DFT results

C$_{4}$NbZr$_{3}$ [#166] | DFT-PBE | density of states within about 0.4 eV of the Fermi level 0.243 states/eV per atom
Fe3Co3Si2 [R3m], As substituting for Si (next to 5 Co and 3 Fe), 12.5% As | DFT-PBEsol | lattice constant a 3.929 Å | lattice constant c 19.27 Å | mean distance from the doped site to its 8 nearest neighbours 2.425 Å | change in volume per atom 0.819 %
AlGa$_{2}$In$_{5}$Sb$_{8}$ [#38], gallium-site silicon, 1 in 4 | DFT-PBE (remark: doubtful) | substitution energy 1.09 eV
zinc blende indium nitride (110), 10.6 Å film | r²SCAN+D3(BJ) | calculated band gap 0.59 eV [experiment: bulk InN (zincblende, F-43m): band gap = 0.61 eV (direct)]
Se$_{7}$TeW$_{4}$, 2D sheet | DFT (r2SCAN) (remark: doubtful: it includes the strain energy of another functional's geometry) | energy of mixing from WTe2 and WSe2 as such sheets -2.848 meV/atom
C$_{3}$Hf$_{2}$Ti [#139] | rev-vdW-DF2 | density of states within about 0.2 eV of the Fermi level 0.140 states/eV per atom
TiAu4 [I4/m], (110) surface, 9.1 Å film | DFT (LDA) | density of states within about 0.2 eV of the Fermi level 0.766 states/eV per atom
Mo$_{2}$SSe$_{3}$ [#31], 2D sheet, 1 layer | r²SCAN+D3(BJ) (remark: doubtful) | electron affinity 4.22 eV
ZrSnO4 [P21/c] | DFT-PBEsol | volume 11.4 Å³ per atom
Pb2SnSe3 [P-3m1], neutral Se vacancy (next to 6 Pb), 24-atom cell, from the pure elements | MACE-MPA-0 (machine-learned potential) | defect formation energy 1.97 eV
Sc5In3N8 [Cm] | TPSS | calculated widest gap near the Fermi level 1.170 eV | calculated gap between filled and empty levels 1.170 eV
Si3C [P3m1], neutral Si vacancy (site 8 of 9), 36-atom cell | DFT (r2SCAN) | mean outward shift of the defect site's first shell of neighbours -0.042 Å | largest shift of a host atom 2.133 Å
CdCl$_{4}$Zn [#12] | PBEsol+D3(BJ) | mean electron mass 0.33 electron masses
GaInP$_{2}$ [#31], gallium-site silicon, under -2.25% of biaxial strain in the (001) plane, 1 in 8 | DFT-PBE | calculated widest gap near the Fermi level 0.807 eV | calculated gap between filled and empty levels 0.000 eV [experiment: undoped Ga0.5In0.5P (alloy, F-43m): band gap = 1.98 eV]
Mg$_{2}$N$_{4}$SiSn (100) [#82], 11.8 Å film | SCAN | calculated band gap 0.00 eV
AsIn$_{3}$P$_{2}$ [#156] | MS2 | calculated band gap 0.35 eV
GeSi$_{3}$TiZr (100) [#5], 8.7 Å film | DFT-PBE | surface energy 1.47 J/m²
GaInN$_{2}$ (11$\bar{2}$0) [#156], 10.0 Å film | DFT (LDA) | electron affinity 4.88 eV
Bi$_{5}$GaIn$_{4}$ (100) [#119], 7.2 Å film | DFT-PBE | mean distance to the nearest neighbour 2.913 Å | distance between the film's outermost nuclei 5.398 Å | shortest distance between two atoms 2.788 Å
BeCd$_{2}$Te$_{3}$ [#44] | hybrid DFT (HSE06) | calculated band gap 2.13 eV
Al2AsBi [R3m], (11-20) surface, 6.3 Å film | DFT (LDA) | mean distance to the nearest neighbour 2.513 Å | distance between the film's outermost nuclei 5.049 Å | shortest distance between two atoms 2.424 Å
Bi$_{2}$Li$_{9}$Sb [#71] | DFT-PBEsol | energy of formation -0.60 eV per atom
GaIn$_{3}$N$_{4}$ [#215] | DFT-PBE | density 6.538 g/cm³ | mean distance to the nearest neighbour 2.068 Å | lattice constant a 4.925 Å | mean distance from In to its 4 nearest neighbours 2.180 Å | mean distance from Ga to its 4 nearest neighbours 2.002 Å
rutile iron(II) fluoride [#136], neutral fluorine vacancy, 24-atom cell | DFT (r2SCAN) | net spin moment of the cell 1 μB | largest spin moment on one atom 3.740 μB